Within optB88-vdW//rev-vdW-DF2, the reaction Al(N(CH3)2)I2* → Al(N(CH3)2)I* + I* on Al-terminated θ-CuAl2(001) (remark: the same calculation in rev-vdW-DF2 missed its lab check) is found to have a forward barrier E_a,fwd, referenced to the adsorbed reactant of 0.09 eV and a transition-state energy referenced to the vapor-phase reactant of -2.42 eV.

the dissociation of adsorbed CH2C(C)NH2 into adsorbed CHC(C)NH2 and H on Co(0001) was studied in harmonic transition-state theory on rev-vdW-DF2 (remark: this method missed its lab check on barriers), where its log10 k_f(200 °C) in s⁻¹ equals 9.3, its log10 k_f(300 °C) in s⁻¹ equals 10.0, its log10 k_f(400 °C) in s⁻¹ equals 10.5 and its log10 of the reverse reaction rate per site in s⁻¹ at unit coverages and 300 °C equals 8.1.

atomic F adsorbed on Si-terminated MnP-type RhSi(011) (axes b < a < c) was studied in detailed balance with unit sticking on RPBE//rev-vdW-DF2 (remark: the same calculation in rev-vdW-DF2 missed its lab check on binding energies), where its log10 of the thermal desorption rate constant k_des in s⁻¹ at 200 °C equals -39.0, its log10 of the thermal desorption rate constant k_des in s⁻¹ at 300 °C equals -29.7 and its log10 of the thermal desorption rate constant k_des in s⁻¹ at 400 °C equals -23.1.

the gas-phase reaction P(vinyl)Cl2 → PCl2 + vinyl was studied in r2SCAN-D4//PBE0-D3(BJ) (remark: not checked against measurements), where its bond dissociation enthalpy at 298 K equals 300.6 kJ/mol.

a parallel bilayer of SnSe2 on HfSe2 in AbC CaB stacking (site letters run upward, cations lowercase and anions uppercase, layers constrained to equal in-plane lattice constants) was studied in HSE06-D3(BJ) on r2SCAN+rVV10 geometries (remark: not checked against measurements), where its electrostatic potential difference (vacuum above minus vacuum below) equals 52.9 mV.

Within RPBE, 6-atom Al cluster on the W(110) surface (lowest-energy structure found, unreacted with the surface) (remark: the same calculation in r2SCAN+rVV10 missed its lab check) is found to have a binding energy per atom relative to isolated adatoms (positive = bound) of 0.33 eV, a dissociation energy for loss of one atom as an isolated adatom of 0.41 eV, an excess energy per atom relative to the bulk metal of -0.75 eV, an energy released per atom on forming the adsorbed cluster from free gas-phase atoms (positive if exothermic) of 3.91 eV, a fragmentation energy, N → 4 + 2 atoms, both fragments adsorbed of 0.43 eV and a fragmentation energy, N → 3 + 3 atoms, both fragments adsorbed of 0.57 eV.

An N atom (in C6H18N3Si; bonded to 2 C and Si) of reacted SiH(NMe2)3 (split into C6H18N3Si (on Rh) and H (on Rh)) on bare Rh(111) slab (1.01 nm⁻² coverage) was studied in r2SCAN on r2SCAN+rVV10 geometries (remark: other products may be lower; the hole is probably overscreened in this small cell), where its Bader charge on N in the core-hole state, including the charge of the hole equals -1.32 e and its Bader electrons gained by the adsorbate upon core-hole creation (overestimates the charge transfer) equals 0.71.

the gas-phase reaction Ir(EtCp)(cod) → Ir(cod) + EtCp (cod: 1,5-cyclooctadiene) was studied in a collision-limit estimate on r2SCAN-D4//PBE0-D3(BJ) with Lindemann falloff (remark: not checked against measurements), where its common logarithm of an upper bound to k in s⁻¹ at 300 °C, N2 bath gas at 100 Pa equals -19.3.